Simulation summary

DD-PBE0 on HSE06 geometries run on cubic yttrium oxide, Bi_Y center, charge -3, spin 1/2, on the Y site with 6 O at a mean 2.28 Å, about C1 symmetry, nucleus: Y with 6 O at 2.13 to 2.48 Å, 3.28 Å from the atom with the most spin (remark: this charge is never the stable one; the isotropic part lacks core polarization) finished: isotropic part of the ⁸⁹Y hyperfine tensor = -14.9 MHz, ⁸⁹Y uniaxial hyperfine constant (A∥ − a_iso)/2 = -2.21 MHz
DD-PBE0 on HSE06 geometries run on alpha-alumina, (Y_Al + C_Al) complex, charge 0, spin 1/2, about C1 symmetry, nucleus: Y with 7 O at 1.98 to 2.98 Å, part of the defect, 3.19 Å from the atom with the most spin (remark: the isotropic part lacks core polarization) finished: isotropic part of the ⁸⁹Y hyperfine tensor = -8.04 MHz, ⁸⁹Y uniaxial hyperfine constant (A∥ − a_iso)/2 = -0.66 MHz